Calculated properties

At the transition-state theory on ωB97M-V//r2SCAN+rVV10 level, dicarbonyl(cyclopentadienyl)(ethyl)ruthenium adsorbed on a full inhibitor layer of (dimethylamino)trimethylsilane (bound by SiMe3(NMe2) + H* → SiC3H9* + C2H7N; 2.8 per nm²) on amorphous SiO2 with 4.1 OH per nm² (1.45 nm² cell) (remark: not checked against measurements; one patch of a glass that a learned potential made; the slab has a lower form; with estimated vibrations) shows a common logarithm of k_des in s⁻¹ for the molecularly adsorbed species leaving intact at 150 °C of 10.8, a common logarithm of k_des in s⁻¹ for the molecularly adsorbed species leaving intact at 250 °C of 12.2 and a common logarithm of k_des in s⁻¹ for the molecularly adsorbed species leaving intact at 350 °C of 13.1.